Q: What does HSE06 (partly with r2SCAN force constants) + T-matrix and Boltzmann transport give for an In-for-C substitution in 4H-SiC (polytype 4H, C h-site, defect charge +2, spin 2S = 3, no carrier-phonon scattering, N$_{def}$ = 1×10²⁰ cm⁻³, orientational average) (remark: the same calculation in r2SCAN missed its lab check on dopants that give free carriers; the defect's scattering is probably a little low; leaves out scattering by the defect's spin or reorientation; from a small supercell, whose images affect the defect strongly)?
A: The phonon thermal conductivity at 300 K with defect-induced force-constant changes but no mass difference is 220 W m⁻¹ K⁻¹.